First-principles data

When AuSbSe [Cm] is calculated with r²SCAN+rVV10, the principal component of the electric field gradient at the gold site is 27.0 ×10²¹ V/m², the asymmetry parameter η of the Au EFG tensor is 0.01, the abs(C_Q) for Au is 357 MHz and the highest zero-field quadrupole resonance frequency of the Au nuclei is 179 MHz.
When Bi₅AuSr₈ [I4̄, No. 82] is calculated with r²SCAN+rVV10, the principal component of the electric field gradient at the gold site is -3.82 ×10²¹ V/m², the asymmetry parameter η of the Au EFG tensor is 0.00, the abs(C_Q) for Au is 50.6 MHz and the highest zero-field quadrupole resonance frequency of the Au nuclei is 25.3 MHz.
When Ca₅Si₂Bi₂ [Cmce, No. 64] is calculated with r²SCAN+rVV10, the principal component of the electric field gradient at the silicon site is -0.71 ×10²¹ V/m², the asymmetry parameter η of the Si EFG tensor is 0.60, the principal component of the electric field gradient at the bismuth site is 20.0 ×10²¹ V/m² and the asymmetry parameter η of the Bi EFG tensor is 0.20.
When PtNiHf₄ [I422, No. 97] is calculated with r2SCAN meta-GGA, the principal component of the electric field gradient at the hafnium site is 16.0 ×10²¹ V/m², the asymmetry parameter η of the Hf EFG tensor is 1, the abs(C_Q) for Hf is 1302 MHz and the highest zero-field quadrupole resonance frequency of the Hf nuclei is 249 MHz.
When Ir₄YSr [F4̄3m, No. 216] is calculated with r2SCAN meta-GGA, the principal component of the electric field gradient at the iridium site is -21.1 ×10²¹ V/m², the asymmetry parameter η of the Ir EFG tensor is 0.00, the abs(C_Q) for Ir is 416 MHz and the highest zero-field quadrupole resonance frequency of the Ir nuclei is 208 MHz.
When CsLi6IrO6 [R-3m] is calculated with r2SCAN meta-GGA, the principal component of the electric field gradient at the iridium site is 28.1 ×10²¹ V/m², the asymmetry parameter η of the Ir EFG tensor is 0.05, the abs(C_Q) for Ir is 554 MHz and the highest zero-field quadrupole resonance frequency of the Ir nuclei is 277 MHz.
When IrZr₂Si [P2₁/m, No. 11] is calculated with r2SCAN meta-GGA, the principal component of the electric field gradient at the iridium site is 13.9 ×10²¹ V/m², the asymmetry parameter η of the Ir EFG tensor is 0.32, the abs(C_Q) for Ir is 275 MHz and the highest zero-field quadrupole resonance frequency of the Ir nuclei is 140 MHz.
When AuRuHf₂ [P4/mmm, No. 123] is calculated with r2SCAN meta-GGA, the principal component of the electric field gradient at the hafnium site is 0.96 ×10²¹ V/m², the abs(C_Q) for Hf is 77.8 MHz, the highest zero-field quadrupole resonance frequency of the Hf nuclei is 16.7 MHz and the principal component of the electric field gradient at the ruthenium site is 0.99 ×10²¹ V/m².
We ran r2SCAN meta-GGA on AuPd₇Te₂ [I4/mmm, No. 139] and found that its principal component of the electric field gradient at the gold site is 1.57 ×10²¹ V/m², its asymmetry parameter η of the Au EFG tensor is 0.00, its abs(C_Q) for Au is 20.8 MHz and its highest zero-field quadrupole resonance frequency of the Au nuclei is 10.4 MHz.
When Au₄RhMg₂ [I4/mmm, No. 139] is calculated with r2SCAN meta-GGA, the principal component of the electric field gradient at the gold site is -25.9 ×10²¹ V/m², the asymmetry parameter η of the Au EFG tensor is 0.76, the abs(C_Q) for Au is 342 MHz and the highest zero-field quadrupole resonance frequency of the Au nuclei is 187 MHz.
We ran r2SCAN meta-GGA on Pt2Cu5Al [Pbam] and found that its principal component of the electric field gradient at the platinum site is -7.68 ×10²¹ V/m² and its asymmetry parameter η of the Pt EFG tensor is 0.33.
When AuRb₂SbBr₆ [P1, No. 1] is calculated with r²SCAN+rVV10, the principal component of the electric field gradient at the gold site is -35.5 ×10²¹ V/m², the asymmetry parameter η of the Au EFG tensor is 0.25, the abs(C_Q) for Au is 469 MHz and the highest zero-field quadrupole resonance frequency of the Au nuclei is 237 MHz.
When C₆H₁₆AuBF₄N₄ [C2/c, No. 15] is calculated with r²SCAN+rVV10, the principal component of the electric field gradient at the gold site is -96.8 ×10²¹ V/m², the asymmetry parameter η of the Au EFG tensor is 0.07, the abs(C_Q) for Au is 1280 MHz, the highest zero-field quadrupole resonance frequency of the Au nuclei is 641 MHz and the principal component of the electric field gradient at the boron site is 0.02 ×10²¹ V/m².
We ran r2SCAN meta-GGA on Ba8Pd5Pt [I-4] and found that its principal component of the electric field gradient at the platinum site is -11.1 ×10²¹ V/m² and its asymmetry parameter η of the Pt EFG tensor is 0.00.
When Ca3Pt2In [Immm] is calculated with r2SCAN meta-GGA, the principal component of the electric field gradient at the platinum site is -14.6 ×10²¹ V/m² and the asymmetry parameter η of the Pt EFG tensor is 0.83.
We ran r2SCAN meta-GGA on Zn₂AuIr [P4/mmm, No. 123] and found that its principal component of the electric field gradient at the gold site is -20.2 ×10²¹ V/m², its asymmetry parameter η of the Au EFG tensor is 0.00, its abs(C_Q) for Au is 268 MHz and its highest zero-field quadrupole resonance frequency of the Au nuclei is 134 MHz.
We ran r2SCAN meta-GGA on FeNiPt2 [P4/mmm] and found that its principal component of the electric field gradient at the platinum site is 8.71 ×10²¹ V/m² and its asymmetry parameter η of the Pt EFG tensor is 0.00.
We ran r2SCAN meta-GGA on TaIrO₄ [I4₁md, No. 109] and found that its principal component of the electric field gradient at the iridium site is -21.9 ×10²¹ V/m², its asymmetry parameter η of the Ir EFG tensor is 0.41, its abs(C_Q) for Ir is 431 MHz, its highest zero-field quadrupole resonance frequency of the Ir nuclei is 222 MHz and its asymmetry parameter η of the Ta EFG tensor is 0.87.
We ran r2SCAN meta-GGA on AuAgCu₂Pd [C2/m, No. 12] and found that its principal component of the electric field gradient at the gold site is 5.15 ×10²¹ V/m², its asymmetry parameter η of the Au EFG tensor is 0.58, its abs(C_Q) for Au is 68.1 MHz and its highest zero-field quadrupole resonance frequency of the Au nuclei is 35.9 MHz.
When Pd2PtCu4 [Immm] is calculated with r2SCAN meta-GGA, the principal component of the electric field gradient at the platinum site is -9.51 ×10²¹ V/m² and the asymmetry parameter η of the Pt EFG tensor is 0.02.
We ran r2SCAN meta-GGA on ScPt2Al [Pmmm] and found that its principal component of the electric field gradient at the platinum site is 11.6 ×10²¹ V/m² and its asymmetry parameter η of the Pt EFG tensor is 0.99.
When InPtPdMn [I4̄m2, No. 119] is calculated with r2SCAN meta-GGA, the principal component of the electric field gradient at the platinum site is -3.41 ×10²¹ V/m² and the asymmetry parameter η of the Pt EFG tensor is 0.76.
When Ga₃Au₂RhMg₃ [P6̄2m, No. 189] is calculated with r2SCAN meta-GGA, the principal component of the electric field gradient at the gold site is 20.7 ×10²¹ V/m², the asymmetry parameter η of the Au EFG tensor is 0.00, the abs(C_Q) for Au is 274 MHz and the highest zero-field quadrupole resonance frequency of the Au nuclei is 137 MHz.
When Pd₅IrTi₂ [Pbam, No. 55] is calculated with r2SCAN meta-GGA, the principal component of the electric field gradient at the iridium site is -11.4 ×10²¹ V/m² and the asymmetry parameter η of the Ir EFG tensor is 0.24.
We ran r2SCAN meta-GGA on IrNdSi₃ [I4mm, No. 107] and found that its principal component of the electric field gradient at the iridium site is -10.1 ×10²¹ V/m², its asymmetry parameter η of the Ir EFG tensor is 0.00, its abs(C_Q) for Ir is 199 MHz and its highest zero-field quadrupole resonance frequency of the Ir nuclei is 99.7 MHz.
We ran r2SCAN meta-GGA on AlPtSc₂ [P4/mmm, No. 123] and found that its principal component of the electric field gradient at the platinum site is -12.4 ×10²¹ V/m² and its asymmetry parameter η of the Pt EFG tensor is 0.00.
We ran r2SCAN meta-GGA on In₃Ir₂Sr [Cmcm, No. 63] and found that its principal component of the electric field gradient at the iridium site is -16.0 ×10²¹ V/m² and its asymmetry parameter η of the Ir EFG tensor is 0.23.
We ran r2SCAN meta-GGA on InZnPdIr [Pmmm, No. 47] and found that its principal component of the electric field gradient at the iridium site is 11.5 ×10²¹ V/m², its asymmetry parameter η of the Ir EFG tensor is 0.18, its abs(C_Q) for Ir is 226 MHz and its highest zero-field quadrupole resonance frequency of the Ir nuclei is 114 MHz.
We ran r2SCAN meta-GGA on Ca2IrN2 [I4/mmm] and found that its principal component of the electric field gradient at the iridium site is -69.1 ×10²¹ V/m² and its asymmetry parameter η of the Ir EFG tensor is 0.00.
When In₄Ir₂Y₅ [Pbam, No. 55] is calculated with r2SCAN meta-GGA, the principal component of the electric field gradient at the iridium site is 29.9 ×10²¹ V/m², the asymmetry parameter η of the Ir EFG tensor is 0.88, the abs(C_Q) for Ir is 590 MHz and the highest zero-field quadrupole resonance frequency of the Ir nuclei is 331 MHz.
We ran r2SCAN meta-GGA on AuZr₄N₂ [Cmcm, No. 63] and found that its principal component of the electric field gradient at the gold site is 29.1 ×10²¹ V/m², its asymmetry parameter η of the Au EFG tensor is 0.38, its abs(C_Q) for Au is 384 MHz and its highest zero-field quadrupole resonance frequency of the Au nuclei is 197 MHz.
We ran r2SCAN meta-GGA on In₆PtCa₂ [P3̄m1, No. 164] and found that its principal component of the electric field gradient at the platinum site is -5.08 ×10²¹ V/m² and its asymmetry parameter η of the Pt EFG tensor is 0.00.